DFT results

rev-vdW-DF2//r²SCAN+rVV10 gives the reaction O-H* + AlMe2(OiPr) → O-AlMe2* + iPrOH (AlMe2(OiPr) = isopropoxodimethylaluminium) at a full inhibitor layer of bis(dimethylamino)dimethylsilane (bound by SiMe2(NMe2)2 + H* → SiC4H12N* + C2H7N; 2.1 per nm²), less one molecule per cell, on amorphous SiO2 surface bearing 4.1 OH groups per nm² (1.45 nm² cell) (remark: not checked against measurements; one patch of a glass that a learned potential made; the reference layer relaxed to a lower form; the slab has a lower form) an ETS relative to the separated reactants of -0.68 eV, an activation barrier from the adsorbed state of 0.73 eV, an energy change of reaction from isolated reactants to adsorbed products of -1.50 eV and an overall energy change of reaction from isolated reactants to isolated products of -0.20 eV. rev-vdW-DF2//r²SCAN+rVV10 gives the reaction [C5H4N]* + HfCp(NMe2)3 → NMe2* + [C5H4N]Hf(C5H5)(NMe2)2* (HfCp(NMe2)3 = (cyclopentadienyl)tris(dimethylamido)hafnium) at a full inhibitor layer of pyridine (bound by pyridine → C5H4N* + ½ H2; 4.7 per nm²), less one molecule per cell, on bare W(110) (1.48 nm² cell) (remark: not checked against measurements; a structure isn't fully relaxed; from a constrained structure, not a true saddle) an ETS relative to the separated reactants of 1.97 eV and an activation barrier from the adsorbed state of 2.93 eV.